Computed values

Crystal  Symmetry  Case  Functional  Remark  Result
AlSCl  -  neutral Cl-on-S antisite ($\mathrm{Cl_{S}}$) in a sheet, calculated in a cell of 36 atoms  PBEsol  doubtful  work function 4.2 eV
ZrTaSn2Se8  P2/m  sheet, 2 layers  rVV10  doubtful: the cells may differ in a second way, such as a distortion that only some of them made, so their differences needn't come from the stated change  density of states within about 0.2 eV of the Fermi level 0.181 states/eV per atom
Ge4SSe2Te  Pm  sheet, 2 layers  r2SCAN+rVV10+SOC  -  cleavage energy 0.5 J/m2
Ca$_2$CdAg  P4/mmm  -  HISS  -  volume 28 Å³/atom
In$_4$Se$_3$S  -  As on the Se site ($\mathrm{As_{Se}}$) (site 3 of 3) in a sheet, 1-in-12 replacement  PBEsol  -  net spin moment of the cell 1 μB; largest spin moment on one atom 0.267 μB
BeHgS$_2$  R3m  (11$\bar{2}$0) face, 3.7 Å thick film  LDA+SOC  -  ionization potential 6.5 eV
ScHf$_4$Zn$_5$  P4/mmm  -  OFR2  -  density of states within about 0.2 eV of the Fermi level 0.512 states/eV per atom
MgCd2Zn2Se5  R3m  (11-20) surface, 8.3 Å film  r2SCAN+D3(BJ)-ATM  -  surface energy 0.5 J/m2